r²SCAN gives a Ga atom (with a share of the trapped electrons; neighbours O at 1.89, 1.89 and 1.99 Å; nearest metal Zn at 2.50 Å; 1.43 Å from the defect) at an O vacancy holding one H (charge -1; as H on metal; the missing O was bonded to 2 Ga and 1 Zn; nearest metals Zn at 1.4 Å, Ga at 1.4 Å, Ga at 2.0 Å, Zn at 3.4 Å and Zn at 3.7 Å) in a-InGaZnO4 (cooling rate 3 K/ps) (remark: a learned potential made the glass; it may ionize in a larger cell; metals trap two of the electrons, and in HSE06 such forms are almost never as stable as charge +1) a ns(defect) − ns(no defect) within the same atom's sphere of 0.10.